Computed values

Calculations on the neutral Bi vacancy (V(Bi)) in Zr6RuBi2 (P31m, no. 157) (27-site supercell) with DFT-r2SCAN yield a mean outward shift of the defect site's first shell of neighbours of -0.006 Å and a largest shift of a host atom of 0.146 Å.
Calculations on Bi substituting for Sn in SnWO5 (C2) (1 in 4) with optB86b-vdW (remark: doubtful) yield a net spin moment of the cell of 0.259 μB and a largest spin moment on one atom of 0.054 μB.
With SevenNet-l3i5 (machine-learned potential), we obtain for the (100) surface of Sc4Ga2O (I4/mmm) (8.4 Å film) a surface energy of 1.0 J/m2.
With SOGGA, we obtain for the (10-10) face of NbV5 (P-3m1, no. 164) (7.4-Å-thick slab) a theoretical band gap of 0.0 eV.
With DD-RSH-CAM, we obtain for Cs6OTe2 (P-3) a theoretical widest gap near the Fermi level of 3.309 eV and a theoretical gap between filled and empty levels of 3.309 eV.
With DFT-r2SCAN, we obtain for a neutral In vacancy in CoIn2O4 (Fd-3m) (28-atom cell) a mean outward shift of the defect site's first shell of neighbours of 0.188 Å and a largest shift of a host atom of 0.214 Å.
Calculations on the (10-11) face of hexagonal titanium diboride (12.1-Å-thick slab) with MS0 (remark: doubtful: it includes the strain energy of another functional's geometry) yield a surface energy of 3.2 J/m2.
Calculations on FeIr2 (P-3m1) with DFT-PBEsol yield a lowest optical phonon at the zone centre (negative if imaginary) of 90.31 cm⁻¹.
Calculations on Fe3Co3Ni (I4mm, no. 107) with PET-OMat-S (machine-learned potential) (remark: without LO-TO splitting) yield a top optical phonon of 290 cm-1.
With rVV10, we obtain for PdPtIn2 (P4/mmm, no. 123) a theoretical band gap of 0.0 eV.
With DFT (LDA), we obtain for Ga5AlN5As (P3, no. 143) a theoretical widest gap near the Fermi level of 1.365 eV and a theoretical gap between filled and empty levels of 1.365 eV.
With HSE06+BSE, we obtain for CaMg3O8 (R-3, no. 148) a binding energy of the lowest direct exciton of 2.897 eV and a refractive index at 589 nm with excitons of 1.773.
With MS-B86bl, we obtain for the (10-10) face of SrAu2AgZn2 (P-3m1, no. 164) (15.4-Å-thick slab) a work function of 4.0 eV.
With DFT-r2SCAN, we obtain for ordered Zr1.5Ti0.5Ni2InSb (C2, no. 5) (remark: doubtful) a hole mass (harmonic mean over directions) of 1.096 m_e.
Calculations on the (100) face of Ta4Cr (I4/m, no. 87) (10.8-Å-thick slab) with DFT-r2SCAN yield a surface energy of 3.0 J/m2.
Calculations on Cs2MnCl4Br2 (I4/mmm) with DFT-PBEsol yield a mean electron mass of 0.85 m_e.
Calculations on Cd substituting for Mg in CaMgAg4 (F-43m) (1 in 4) with DFT-PBEsol yield a substitution energy of 0.1 eV.
With HSEsol, we obtain for the (110) face of CuPtSb (F-43m, no. 216) (8.6-Å-thick slab) a density of states within about 0.2 eV of the Fermi level of 0.400 states/eV per atom.
Calculations on the (010) face of RbHS (rubidium hydrogen sulfide) (P2_1/m, no. 11) (20.2-Å-thick slab) with PET-MAD-S 1.6+D3(BJ) (machine-learned potential) yield a surface energy of 0.3 J/m2.
With DFT-PBEsol, we obtain for the neutral In vacancy (V(In)) (site 2 of 4) in In4Ga3P6As (Imm2, no. 44) (28-site supercell) a theoretical widest gap near the Fermi level of 0.491 eV and a theoretical gap between filled and empty levels of 0.000 eV.
Calculations on Sc3CoIn2 (P4/mmm, no. 123) with MACE-MPA-0 (machine-learned potential) yield a bulk modulus of 75 GPa.
With PBEsol+D3(BJ), we obtain for a nanosheet of SnSSe (C2/m, no. 12) (1 layer thick) an ionization energy of 6.1 eV.
Calculations on Ge-site Sb (Sb(Ge)) in Y3Al4Ge2 (P31m, no. 157) (1 in every 6 substituted) with DFT-r2SCAN yield a substitution energy of 0.3 eV.
Calculations on the (100) surface of MgPb4S4Se (Imm2) (8.1 Å film) with DFT (LDA) yield an electron affinity of 3.3 eV.
With DFT-PBEsol, we obtain for the (100) surface of LuScO3 (Pnma) (8.4 Å film) a surface energy of 1.4 J/m2.
Calculations on Cs2LiAgCl4 (P4mm, no. 99) with DFT-PBEsol yield a median energy of the optical transitions of 9.135 eV.
With r2SCAN+D4, we obtain for Zn substituting for Ga (next to 1 Ga, 1 S and 2 Te) in a sheet of Ga2TeS (1 in 16) (remark: doubtful) an ionization energy of 5.6 eV.
With DFT-HSE06, we obtain for CuCd2GaS4 (Cm, no. 8) a theoretical band gap of 1.1 eV.
Calculations on Sc-site Y (Y(Sc)) in ScIn3S6 (P2_1/m, no. 11) (1 in every 4 substituted) with DFT-r2SCAN yield a lattice constant a of 10.71 Å, a lattice constant b of 3.816 Å, a lattice constant c of 11.16 Å, a mean distance from the doped site to its 8 nearest neighbours of 2.852 Å and a change in volume per atom of 1.024 %.
Calculations on ordered Mg0.5Zn0.5Pb3S4 (P-1, no. 2) with SOGGA yield a hole mass (harmonic mean over directions) of 0.218 m_e.
Calculations on the (110) face of Ti4AgZn (P4/mmm, no. 123) (6.2-Å-thick slab) with DFT-r2SCAN yield a density of states within about 0.2 eV of the Fermi level of 1.451 states/eV per atom.
With r2SCAN+D3(BJ)-ATM, we obtain for the (110) face of KSrRhH6 (F-43m, no. 216) (10.8-Å-thick slab) an electron affinity of 2.0 eV.